First-principles data

## [NbOF4(OH)]²⁻ dissolved in water, singlet state, octahedral geometry
ωB97M-V/SMD//B3LYP-D4 with no outer waters results
minimum Nb–F Wiberg bond order: 0.38
highest Wiberg bond index (WBI) between Nb and F: 0.56
Nb–O(oxo) Wiberg bond order: 1.67
Wiberg bond order of the Nb–hydroxide bond: 0.75